1. InGaZnO4 (amorphous), O atom (bonded to 1 In and 2 Ga; 3.70 Å from the defect) at an O vacancy (charge +2; the missing O was bonded to 3 In and 1 Zn; nearest metals In at 2.2 Å, Zn at 2.3 Å, In at 2.4 Å, In at 2.6 Å and Ga at 3.1 Å): HSE06 on r²SCAN geometries (remark: such values missed their lab check; a learned potential made the glass) ¹⁷O C_Q 5.90 MHz
2. CCCC adsorbate on the silicon-terminated (112) face of tetragonal-phase WSi2: rev-vdW-DF2 (remark: this method missed its lab check) E_f (vs. CH4(g), H2(g)) 7.11 eV
3. slab model of the tetragonal ZrO2 (100) surface (P42/nmc, free-standing, 8 cation layers), planes indexed using lattice constants 3.6, 3.6, 5.2 Å, after adsorption of 3 NH3 on each face of the 37 Å² cell: LDA on r²SCAN+rVV10 geometries (remark: not checked against measurements; some molecules are loosely bound and turn easily; sensitive to the arrangement of H) absolute electrostatic potential energy difference between the vacuum regions on either side of the slab 0.02 eV
4. BPSG with an atomic ratio B:P:Si = 3:2:14 (modeled as Si28B6P4O75), reaction P-O + NH3 → P-NH2 + H-O of one molecule with one P-O bond, typical-bond average, N = 3: r²SCAN+rVV10 (remark: this method missed its lab check on reaction energies; the glass is a bond-switching model) energy of the product minus that of the free molecule plus the empty glass 0.00 eV